Crystal & Symmetry & System & Theory & Result \\
\hline
TiS2 & P-3m1 & - & PBE+D3(BJ) & DOS within ~0.2 eV of E$_{F}$ 0.181 states/eV per atom; Fermi-surface average of v$_{F}$ 3.363 10⁵ m/s \\
Al1 Pt1 & - & (110) film, thickness ~13 Å, Ge replacing the outermost Al atoms & DFT (LDA) & DOS within ~0.2 eV of E$_{F}$ 0.387 states/eV per atom \\
RuCoAl4 & R-3m & (11-20) surface, 8.1 Å film & MS2 & DOS within ~0.2 eV of E$_{F}$ 0.603 states/eV per atom \\
trigonal barium silicide & - & - & DFT-r2SCAN & DOS within ~0.2 eV of E$_{F}$ 0.299 states/eV per atom; Fermi-surface average of v$_{F}$ 5.691 10⁵ m/s \\